Formula	Symmetry	Theory	Result
trigonal AsGa6N4P	#156	r2SCAN	lowest zone-center optical phonon frequency (negative if imaginary) 50.34 cm-1
Mg3Nb2O8	R-3m	HSE06+BSE	electron–hole binding energy of the lowest direct excitonic state 2.045 eV; lowest optically allowed excitonic transition energy 4.496 eV; refractive index n at 589 nm with electron-hole interaction 1.927